| crystal | symmetry | theory | result |
|---|---|---|---|
| Ti12Sn3Sb | Pmmm | r2SCAN meta-GGA | absolute local spin moment on Ti including SOC 0.80 μ_B; spin contribution to the total magnetic moment with SOC 13.61 μB per formula unit |
| C10H14CoN4O8 | P-1 | r2SCAN+rVV10 | Weiss temperature -0.98 K |
| BeS | P4_2/mnm | r2SCAN meta-GGA | average Bader volume per Be atom 2.0 Å³; average Bader volume per S atom 28.2 Å³ |
| RbZnRuBr6 | P312 | HSE06 hybrid DFT | maximum absolute site-projected moment within Ru spheres 0.79 μ_B |